First-principles data

Task: estimate the r2SCAN with semicore states result for an O atom (bonded to 1 In, 1 Ga and 1 Zn at 1.80 to 2.17 Å) (the lower in coupling of 2 such) in amorphous InGaZnO4 with a low mass density of 5.24 g cm⁻³ (defect-free, melt-quenched sample 6) (remark: such values missed their lab check; a learned potential made the glass; the sign means little, as η is near 1).
Answer: ¹⁷O quadrupolar coupling constant C_Q 4.34 MHz